| Crystal | Symmetry | Theory | Js [T] | Spin polarisation P(EF) [%] |
|---|---|---|---|---|
| La10Sn3Te3 | No. 189 | r²SCAN | 0.070 | 9 |